{"formula": "RbMgCl3", "sg": "P63/mmc", "case": "neutral Rb vacancy (site 2 of 2), 40-atom cell", "xc": "DD-r2SCANH", "remark": "doubtful: the k-mesh, or the interpolation on it, may be too coarse", "calculated gap between filled and empty levels [eV]": 0.759}
{"formula": "Al3As4In5Sb4", "sg": "R3m", "case": "neutral aluminum antisite on the indium site (Al_In) (site 3 of 5), supercell of 64 atoms", "xc": "r2SCAN", "calculated gap between filled and empty levels [eV]": 0.000}
{"formula": "delafossite copper aluminum oxide", "sg": "R-3m", "case": "substitutional palladium on the aluminum site (Pd_Al), 1 out of 13", "xc": "vdW-DF2", "calculated gap between filled and empty levels [eV]": 0.000}
{"formula": "GeMnO5Y", "sg": "P-1", "case": "neutral yttrium monovacancy (V_Y), supercell of 32 atoms", "xc": "DD-RSH-CAM", "calculated gap between filled and empty levels [eV]": 2.292, "net spin moment of the cell [μB]": 1, "largest spin moment on one atom [μB]": 3.512}
{"formula": "ZrTi3Se8", "case": "neutral Zr-on-Ti antisite in a sheet, 36-atom cell", "xc": "r2SCAN", "calculated gap between filled and empty levels [eV]": 0.030}
{"formula": "vanadium tantalum oxide VTaO4", "sg": "P2/c", "xc": "HSE06", "calculated gap between filled and empty levels [eV]": 2.553, "largest spin moment on one atom [μB]": 1.665}
{"formula": "alpha-lithium oxide", "case": "substitutional mercury on the lithium site (Hg_Li), 1 out of 32", "xc": "vdW-DF2", "calculated gap between filled and empty levels [eV]": 0.349}
{"formula": "gold cobalt sulfide AuCoS2", "sg": "P2/c", "case": "neutral gold antisite on the sulfur site (Au_S), supercell of 32 atoms", "xc": "PBEsol", "calculated gap between filled and empty levels [eV]": 0.000}
{"formula": "hafnium vanadium oxide Hf3VO8", "sg": "C2/m", "xc": "HSE06", "calculated gap between filled and empty levels [eV]": 2.758, "largest spin moment on one atom [μB]": 0.883}
{"formula": "Ca4SSb2", "sg": "I-42d", "case": "neutral calcium monovacancy (V_Ca), supercell of 28 atoms", "xc": "r2SCAN", "calculated gap between filled and empty levels [eV]": 0.000}
{"formula": "M'-lutetium tantalate", "case": "substitutional molybdenum on the lutetium site (Mo_Lu), 1 out of 4", "xc": "HSE06", "calculated gap between filled and empty levels [eV]": 3.093, "net spin moment of the cell [μB]": 3, "largest spin moment on one atom [μB]": 2.519}
{"formula": "Ba2In2O5 (barium indate)", "sg": "P4/mmm", "case": "substitutional mercury on the indium site (Hg_In), 1 out of 8", "xc": "HSE06", "calculated gap between filled and empty levels [eV]": 0.709, "net spin moment of the cell [μB]": 1, "largest spin moment on one atom [μB]": 0.228}
{"formula": "Al6Ga4P5Sb5", "sg": "P1", "case": "neutral antimony monovacancy (V_Sb) (site 3 of 5), supercell of 40 atoms", "xc": "TM", "calculated gap between filled and empty levels [eV]": 0.000}
{"formula": "cadmium mercury zinc selenide Cd2Hg3ZnSe6", "sg": "P3m1", "case": "substitutional bromine on the selenium site (Br_Se) (next to 1 Cd and 3 Hg), 1 out of 24", "xc": "vdW-DF2", "calculated gap between filled and empty levels [eV]": 0.000}
{"formula": "Ca3Ag3As2Sb", "sg": "P31m", "xc": "PBEsol", "calculated gap between filled and empty levels [eV]": 0.000}
{"formula": "Hg5Se2Te5Zn2", "sg": "Cm", "case": "substitutional indium on the mercury site (In_Hg) (site 5 of 5), 1 out of 15", "xc": "rMS-RPBEl", "calculated gap between filled and empty levels [eV]": 0.000}
{"formula": "Ag2S3SnTeZn", "sg": "P1", "case": "substitutional phosphorus on the sulfur site (P_S) (site 2 of 2), 1 out of 15", "xc": "rev-vdW-DF2", "calculated gap between filled and empty levels [eV]": 0.000}
{"formula": "cinnabar CdTe", "sg": "P3121", "case": "Bi substituting for Te, 1 in 12", "xc": "optB86b-vdW", "calculated gap between filled and empty levels [eV]": 0.000}
{"formula": "In5Al3As8", "sg": "R3m", "case": "Si substituting for Al (site 1 of 3), 1 in 9", "xc": "LDA", "calculated gap between filled and empty levels [eV]": 0.000}
{"formula": "potassium lanthanum titanium oxide KLaTi2O6", "sg": "Imm2", "case": "substitutional barium on the lanthanum site (Ba_La), 1 out of 4", "xc": "HSE06", "calculated gap between filled and empty levels [eV]": 0.000}
{"formula": "Ga5In3P2Sb6", "sg": "Pmm2", "case": "neutral phosphorus monovacancy (V_P) (next to 4 Ga), supercell of 32 atoms", "xc": "r2SCAN+rVV10", "calculated gap between filled and empty levels [eV]": 0.000}
{"formula": "beta-triuranium octoxide", "case": "substitutional erbium on the uranium site (Er_U) (site 1 of 3), 1 out of 12", "xc": "PBEsol0", "calculated gap between filled and empty levels [eV]": 2.454, "net spin moment of the cell [μB]": 8, "largest spin moment on one atom [μB]": 2.971}
{"formula": "cadmium mercury zinc telluride Cd3HgZn4Te8", "sg": "R3m", "case": "substitutional vanadium on the zinc site (site 2 of 4), 1 out of 12", "xc": "PBEsol", "remark": "doubtful: it relaxed to a cell whose proportions differ from the given one's by over 8%", "calculated gap between filled and empty levels [eV]": 0.000}
{"formula": "Ga6P2As3Sb", "sg": "Pmm2", "case": "neutral As interstitial, 24-atom cell", "xc": "HSE06", "calculated gap between filled and empty levels [eV]": 0.000}
{"formula": "Pb2SeTe", "sg": "Pm", "case": "Bi substituting for Te (site 3 of 3), 1 in 6", "xc": "SOGGA", "calculated gap between filled and empty levels [eV]": 0.000}
{"formula": "LiInW2O8 (lithium indium tungstate)", "sg": "C2/c", "case": "substitutional nitrogen on the oxygen site (N_O) (site 4 of 4), 1 out of 32", "xc": "vdW-DF-C09", "calculated gap between filled and empty levels [eV]": 0.791}
{"formula": "Cd3Zn4O7", "sg": "Cm", "xc": "PBEsol", "calculated gap between filled and empty levels [eV]": 0.000}
{"formula": "LiBaBO3", "sg": "P21/c", "case": "Mn substituting for Li, 1 in 4", "xc": "PBE0-1/3", "calculated gap between filled and empty levels [eV]": 2.971, "net spin moment of the cell [μB]": 4, "largest spin moment on one atom [μB]": 4.091}
{"formula": "Ta2Nb6AsP7", "sg": "Pm", "case": "neutral Nb interstitial, 32-atom cell", "xc": "r2SCAN", "calculated gap between filled and empty levels [eV]": 0.000}
{"formula": "Ga4Al2N5P", "sg": "Cm", "case": "C substituting for P, 1 in 6", "xc": "HSE12s", "calculated gap between filled and empty levels [eV]": 0.000}
{"formula": "FeO8RbS2", "sg": "P-3", "case": "neutral oxygen monovacancy (V_O) (4-fold site), supercell of 36 atoms", "xc": "PBEsol", "remark": "not the ground state", "calculated gap between filled and empty levels [eV]": 0.535}
{"formula": "ordered ZnS0.5Te0.5", "sg": "Cm", "case": "substitutional bismuth on the tellurium site (Bi_Te) (site 2 of 3), 1 out of 9", "xc": "r2SCAN", "calculated gap between filled and empty levels [eV]": 0.000}